First-principles data

Within DFT-r2SCAN, an In atom (bonded to 4 O; to 5 O without the defect; 2.19 Å from the defect) at an O vacancy (charge 0; the missing O was bonded to 2 In and 2 Zn; nearest metals In at 1.8 Å, In at 2.2 Å, Zn at 2.5 Å and Zn at 2.6 Å) in InGaZnO4 (amorphous, low density, 5.24 g/cm³) (remark: not checked against measurements; a learned potential made the glass; with the core hole its sign may differ) is found to have an In 1s binding energy shift in the initial-state approximation, relative to the In mean in the pristine film of 0.98 eV and a defect-induced initial-state shift in the In 1s binding energy of the same atom of -0.13 eV.